DFT results

rev-vdW-DF2 predicts that Ga3As2Sb [P2/m] (remark: doubtful: it includes the strain energy of another functional's geometry) has an enthalpy of formation of 0.02 eV atom⁻¹. GGA-PBE gives GeMgSeTe [P4/mmm] an enthalpy of formation of -0.56 eV atom⁻¹. GGA-PBE gives the Dy-V-Os compound Dy4V6Os7 [Im-3m] an enthalpy of formation of 0.04 eV atom⁻¹. SevenNet-l3i5 (machine-learned potential) gives CrFeSTe [P3m1] (remark: doubtful: it relaxed to a cell whose proportions differ from the given one's by over 8%) an enthalpy of formation of -0.11 eV atom⁻¹. LDA predicts that InAl2GaS6 [R3] has an enthalpy of formation of -0.93 eV atom⁻¹. LDA predicts that SnGe7 [Amm2] has an enthalpy of formation of 0.12 eV atom⁻¹. r²SCAN gives the magnesium zinc scandium oxide MgZnSc4O8 [F-43m] (remark: doubtful: it includes the strain energy of another functional's geometry) an enthalpy of formation of -3.41 eV atom⁻¹. PET-OMat-S (machine-learned potential) predicts that the tungsten tin sulfide WSnS4 [P-3m1] (remark: doubtful: it includes the strain energy of another functional's geometry) has an enthalpy of formation of -0.34 eV atom⁻¹.